DFT results

Task: estimate the ωB97M-V//PBE0-D3(BJ) result for the gas-phase reaction ZnH(NHtBu) → Zn + tBuNH2 (remark: not checked against measurements).
Answer: ΔH_rxn at 298 K 1.5 kJ mol⁻¹, reaction Gibbs energy, Δ_rG, at T = 298 K and p = 1 bar -30 kJ mol⁻¹, reaction Gibbs energy, Δ_rG, at T = 500 K and p = 1 bar -53 kJ mol⁻¹ and reaction Gibbs energy, Δ_rG, at T = 700 K and p = 1 bar -75 kJ mol⁻¹

Task: estimate the ωB97X-D3(BJ) result for the reaction In(CH3)3(g) + SiH2Cl2(g) → In(SiHCl2)(CH3)2(g) + CH4(g).
Answer: r(In–Si) for the bond formed in the first product 2.55 Å, Mayer bond order of the new In-Si bond in the first product 0.85, Hirshfeld stockholder charge on the first product's indium atom 0.51 e, H-C bond length in the second product (bond formed by the reaction) 1.10 Å and MBO of the newly formed H–C bond in product 2 1.00

Task: estimate the RPBE on r2SCAN geometries result for an Bi atom dissolved interstitially in amorphous TaN (relaxed from the largest voids, site-averaged) (remark: the same calculation in r2SCAN missed its lab check; a learned potential made the glass; other atoms move most in some hops; single hops understate the barrier to diffusion).
Answer: lowest hopping barrier (single jump) 2.77 eV and insertion energy at the transition state of the easiest hop, with respect to bulk Bi 5.27 eV

Q: What does rev-vdW-DF2//r2SCAN+rVV10 give for tetrakis(dimethylamido)molybdenum adsorbed on a full inhibitor layer of butanethiol (bound by BuSH → C4H9S* + ½ H2; 5.9 per nm²) on bare Mo(110) (1.54 nm² cell) (remark: not checked against measurements)?
A: The ΔE_ads for the molecularly adsorbed state (negative = stable) is -0.41 eV.

Q: What does CCSD(T)//ωB97X-D3(BJ) give for neutral loss of OH on electron ionization of gaseous HfCl(OH)2 (products: HfCl(OH)⁺ + OH + 2 e⁻) (remark: not checked against measurements)?
A: The E_th (thermochemical, 0 K) is 12.69 eV.

Q: What does rev-vdW-DF2 give for the (10-12) facet of trigonal Al3Ni2 (P-3m1, trigonal) (outer planes as cut: AlNi/AlNi/Al/AlNi at depths of 0.0/0.5/1.3/2.0 Å, axes: 4.0 × 4.0 × 4.9 Å) (remark: not checked against measurements)?
A: The surface energy per unit area (at mid-range chemical potentials) is 2.61 J m-2, the surface energy per unit area (Al-poor limit) is 2.56 J m-2 and the surface energy per unit area (Al-rich limit) is 2.66 J m-2.

Task: estimate the LAK on r2SCAN geometries result for a Zn atom (neighbours O at 1.87, 1.91 and 1.97 Å; nearest metal Ga at 3.05 Å; 2.57 Å from the defect) at an O vacancy (charge +1; the missing O was bonded to 2 Ga and 1 Zn; nearest metals Ga at 1.9 Å, Zn at 2.6 Å, Ga at 2.9 Å, Zn at 3.1 Å and Zn at 3.2 Å) in a-In–Ga–Zn–O with cation ratio In:Ga:Zn = 1:1:2 (remark: not checked against measurements; a learned potential made the glass; the isotropic part lacks core polarization; this form is never the stable one in HSE06).
Answer: ⁶⁷Zn isotropic hyperfine parameter A_iso 9.5 MHz, smallest-magnitude principal component of the zinc-67 hyperfine interaction 6.0 MHz, principal ⁶⁷Zn HFCC (middle in magnitude) 8.0 MHz and largest-magnitude principal component of the zinc-67 hyperfine interaction 14.6 MHz

Task: estimate the r2SCAN-D4//ωB97X-D3(BJ) result for the reaction SnH(NH2)(g) + e⁻ → SnH⁺(g) + NH2⁻(g) + e⁻ (remark: not checked against measurements).
Answer: E_th (thermochemical, 0 K) 10.01 eV

Task: estimate the HSE06 (partly with r2SCAN force constants) + T-matrix and Boltzmann transport result for Ag_{C} in cubic C (Fd-3m, cubic) (neutral defect with 3 unpaired electrons, concentration 1 × 10²⁰ cm⁻³) (remark: the same calculation in r2SCAN missed its lab check; leaves out scattering by the defect's spin or reorientation; from a small supercell, whose images affect the defect strongly).
Answer: phonon thermal conductivity at room temperature with mean free paths limited to 20 nm by boundary scattering 64.2 W m⁻¹ K⁻¹, phonon thermal conductivity at room temperature with mean free paths limited to 100 nm by boundary scattering 178 W m⁻¹ K⁻¹ and phonon thermal conductivity at room temperature with mean free paths limited to 1000 nm by boundary scattering 347 W m⁻¹ K⁻¹

Task: estimate the optB88-vdW//rev-vdW-DF2 result for β-ZnPd (P4/mmm, tetragonal) (remark: not checked against measurements; counts from a falsely ferromagnetic state of an element).
Answer: heat of formation at 298 K from harmonic phonons -0.559 eV per atom

Task: estimate the r²SCAN result for an O atom (bonded to 3 In and 1 Zn; 3.53 Å from the defect) at an O vacancy holding two H (charge 0; as two H on metals; the missing O was bonded to 4 In; nearest metals In at 2.1 Å, In at 2.3 Å, In at 2.3 Å, In at 2.5 Å and Zn at 3.5 Å) in low-density amorphous structure of InGaZnO4 at 5.53 grams per cubic centimetre (remark: such values missed their lab check; a learned potential made the glass; the structure isn't a minimum in HSE06).
Answer: ¹⁷O C_Q 2.56 MHz and electric field gradient asymmetry parameter 0.13

Task: estimate the B2GP-PLYP-D3(BJ)//ωB97X-D3(BJ) result for SnCl3(OSiH3) → SnCl2(OSiH3) + Cl (gas phase) (remark: not checked against measurements).
Answer: BDE at 0 K 3.54 eV

Q: What does LAK on r2SCAN geometries give for an O atom (bonded to 4 In; 2.88 Å from the defect) at an O vacancy holding one H (charge +1; as H on metal; the missing O was bonded to 3 In and 1 Zn; nearest metals Zn at 1.9 Å, In at 2.1 Å, In at 2.2 Å, In at 2.4 Å and In at 3.6 Å) in a-In–Ga–Zn–O with cation ratio In:Ga:Zn = 4:1:1 (remark: such values missed their lab check; a learned potential made the glass)?
A: The ¹⁷O C_Q is 1.29 MHz.

Task: estimate the r2SCAN+rVV10 result for atomic Cl adsorbed on bare RuAl(110) (coverage 1.00 per nm²).
Answer: adsorbate charge state from Bader charge analysis (net charge, electron gain negative) -0.66 e, work function change upon adsorption 0.07 eV and absolute net spin population of the adsorbate from Hirshfeld analysis 0.00 μ_B

Task: estimate the PBEsol + Boltzmann transport with a constant relaxation time result for tetragonal Co2ZrSi2 (I4/mmm, tetragonal) (cell and coordinates from the r²SCAN meta-GGA) (remark: the same calculation in r2SCAN missed its lab check on Hall coefficients for a constant mean free path).
Answer: ordinary R_H at 295 K (H ∥ a, low-field limit, negative if electron-like) 1.53 ×10⁻¹⁰ m³/C, weak-field ordinary Hall constant at 295 K for a c-axis field (positive if hole-like) 1.76 ×10⁻¹⁰ m³/C and orientationally averaged weak-field ordinary Hall coefficient at 295 K 1.60 ×10⁻¹⁰ m³/C

Q: What does optB88-vdW//rev-vdW-DF2 give for CH3O* dissociation to HCHO* + H* at the (111) surface of copper (remark: not checked against measurements)?
A: The reaction energy for separately adsorbed reactants and products is 1.00 eV.

Q: What does HSE06-D3(BJ)//r2SCAN+rVV10 give for the reaction SiMe3(NMe2) → SiC4H12N* + CH3* (SiMe3(NMe2) = (dimethylamino)trimethylsilane) on bare amorphous Al2O3 (1.11 nm² cell) (remark: r2SCAN+rVV10 missed its lab check on barriers; one patch of a glass that a learned potential made)?
A: The activation barrier from the adsorbed state is 0.93 eV and the apparent activation energy relative to the separated reactants is -1.05 eV.

Q: What does r²SCAN give for an O atom (bonded to 2 In and 2 Zn; 3.97 Å from the defect) at interstitial H (charge +1; as a hydroxyl; nearest metals Zn at 2.3 Å, Zn at 2.4 Å, In at 2.4 Å, Zn at 2.4 Å and In at 2.8 Å) in amorphous In-Zn oxide (In:Zn = 1:2) (remark: such values missed their lab check; a learned potential made the glass)?
A: The ¹⁷O C_Q is 3.51 MHz and the electric field gradient asymmetry parameter is 0.18.

Task: estimate the transition-state theory on rev-vdW-DF2//r2SCAN+rVV10 result for the reaction C6H6 → C6H5* + H* (by C-H scission) on bare W(110) (1.13 nm² cell, gas at 10 Pa) (remark: this method missed its lab check on sticking probabilities).
Answer: Arrhenius E_a of the reaction from the adsorbed state at 250 °C 0.72 eV, log10[k(250 °C)/s⁻¹] for the adsorbed precursor state reacting 6.6, log k_b (base 10, backward reaction, s⁻¹) at 250 °C 4.7 and log10 of the reactive sticking coefficient at 250 °C 0.0

Q: What does r2SCAN+rVV10//rev-vdW-DF2 give for MoI4 (Cmc21) (remark: not checked against measurements; open d shells are described poorly without a U)?
A: The heat of formation at 298 K from solid molybdenum and I2 gas at 1 bar, with harmonic phonons is -0.549 eV per atom.

Task: estimate the r²SCAN result for Y-doped tetragonal (P42/nmc) HfO2 with Y on 6.25% of cation sites and compensating vacancies on 1.56% of O sites (lattice-matched to the polar phase's (111) plane under -3% biaxial strain, own minimum-energy orientation, cation disorder from a single Hf30Y2O63 SQS) (remark: not checked against measurements; the tetragonal cell is distorted, and is tetragonal only on average).
Answer: mean optical dielectric constant 4.52

Task: estimate the harmonic transition-state theory on rev-vdW-DF2 result for the dissociation of adsorbed MoO(NH2)(OH) into adsorbed MoO(NH)(OH) and H on Mo/N-terminated β-Mo2N(001) (remark: this method missed its lab check on barriers; the program warned about an electronic state).
Answer: log10(k_f/s⁻¹) at 200 °C 0.2, log10(k_f/s⁻¹) at 300 °C 2.6, log10(k_f/s⁻¹) at 400 °C 4.2 and base-10 logarithm of the per-site reverse rate constant in s⁻¹ at 300 °C and unit coverages 1.1

Task: estimate the rev-vdW-DF2 result for the reaction of gaseous TiF4 with 8 SiH3Cl(g) to give solid TiSi2, 4 SiCl2(g), 2 SiF2(g) and 12 H2(g) (remark: this method missed its lab check, putting depositions too far uphill).
Answer: ZPE-uncorrected reaction energy (electronic energies only) 6.68 eV, Gibbs reaction energy at 200 °C, all gases at 1 bar each 0.83 eV, Gibbs reaction energy at 300 °C, all gases at 1 bar each -0.25 eV and Gibbs reaction energy at 400 °C, all gases at 1 bar each -1.34 eV

Task: estimate the RPBE//rev-vdW-DF2 result for the reaction SiH3N(C(CH3)(NCH(CH3)2))(CH(CH3)2)* → iPr-amd* + SiH3* on Ni/Si-terminated NiSi(111) (iPr-amd: N,N'-diisopropylacetamidinate) (remark: the reactant is unbound in this method, so this means little).
Answer: activation energy from the adsorbed reactant 0.83 eV

Q: What does r²SCAN give for a Zn atom (bonded to 4 O at 1.94 to 2.20 Å) in a-In–Ga–Zn–O with cation ratio In:Ga:Zn = 3:2:1 (undefected host, quenched structure no. 2) (remark: such values missed their lab check; a learned potential made the glass)?
A: The ⁶⁷Zn NQCC (C_Q) is 24.3 MHz and the electric field gradient asymmetry parameter is 0.42.

Q: What does HSE06 on r2SCAN geometries give for a Zn atom (neighbours O at 1.89, 1.96 and 2.00 Å; H at 1.71 Å; nearest metal Zn at 2.77 Å; 1.71 Å from the defect) at an O vacancy holding one H (charge +1; as H on metal; the missing O was bonded to 1 In and 3 Zn; nearest metals Zn at 1.9 Å, Zn at 2.0 Å, In at 2.4 Å, Zn at 2.8 Å and Zn at 3.1 Å) in amorphous In-Zn-O with In:Zn = 1:5 (remark: such values missed their lab check; a learned potential made the glass)?
A: The ⁶⁷Zn NQCC (C_Q) is -15.0 MHz and the electric field gradient asymmetry parameter is 0.64.

Q: What does harmonic transition-state theory on r2SCAN+rVV10//rev-vdW-DF2 give for COH(ads) → OH(ads) + C(ads) on Si-terminated TaSi2(10-12) (remark: the same calculation in rev-vdW-DF2 missed its lab check on barriers)?
A: The log10(k_f/s⁻¹) at 200 °C is 5.6, the log10(k_f/s⁻¹) at 300 °C is 6.8 and the log10(k_f/s⁻¹) at 400 °C is 7.6.

Q: What does r²SCAN give for interstitial H next to interstitial O in HfO2 (Pca21) (charge +1, at a 3-fold site of O, C1 symmetry, atom: the defect's O, with 1 O and 3 Hf as neighbours) (remark: the structure may be metastable in r2SCAN)?
A: The highest local vibrational mode (LVM) frequency with only this atom allowed to move is 729 cm^-1, the single-atom vibrational frequency along the axis of intermediate stiffness with all other atoms frozen is 568 cm^-1 and the single-atom vibrational frequency in the softest direction with all other atoms frozen is 284 cm^-1.

Q: What does r2SCAN+SOC give for hexagonal ZnPdY (P-62m, hexagonal) (cell and coordinates from the r²SCAN meta-GGA)?
A: The average carrier speed at the Fermi level is 4.21 ×10⁵ m/s.

Q: What does r2SCAN+rVV10 give for Mg-doped polar orthorhombic Hf0.5Zr0.5O2 (Pca2₁) with Mg on 6.25% of cation sites and charge-compensating vacancies on 3.12% of O sites ((111) epitaxial film, +2% biaxial strain, alloy modeled by one Hf15Zr15Mg2O62 SQS)?
A: The crystallographic density is 7.749 g/cm3 and the effective infrared-active mode frequency is 274 cm^-1.

Task: estimate the r2SCAN+rVV10 result for initially bare bixbyite In2O3(111), after adsorbing 0.6 HF per nm² (1.78 nm² cell).
Answer: broken back-bond count per simulation cell 0.0

Q: What does HSE06+rVV10 on r2SCAN+rVV10 geometries give for one Mo adatom on freestanding perfect 1H-WSe2 monolayer with the in-plane lattice expanded by 2% biaxially (remark: not checked against measurements; the top is a crossing of two electronic states; a trap on the path costs more to leave; assumes that the spin changes freely)?
A: The penetration barrier through the sheet from the landing site is 0.82 eV.